Simulation summary

## monoclinic PON9(100) surface (P21/c, #14)
r2SCAN+rVV10 results
E_vac − E_VBM: 7.55 eV